Simulation summary

* tetragonal Ag1 Ni2 Pd1 Ti8 [#139]: PBEsol formation energy per atom -0.28 eV/atom
* orthorhombic Ge1 Si1 W2 [#65]: WC (remark: doubtful: it includes the strain energy of another functional's geometry) formation energy per atom 0.30 eV/atom
* NbIr2 [I4/mmm]: HSE06 (remark: doubtful: it relaxed to a cell whose proportions differ from the given one's by over 8%) formation energy per atom -0.23 eV/atom
* tetragonal Ga1 Mn1 Pt2 [#123]: r2SCAN (remark: not the ground state) formation energy per atom -0.69 eV/atom